Calculated properties

Compound, Symmetry, Functional, Electric field gradient (EFG) V_zz at mercury nuclei [×10²¹ V/m²], Quadrupole asymmetry parameter for mercury, Magnitude of the Hg quadrupole coupling constant [MHz], Highest-frequency Hg NQR line [MHz]
HgTlKCl4, "P21/m, no. 11", r²SCAN+rVV10, 11.8, 0.55, 110, 57.7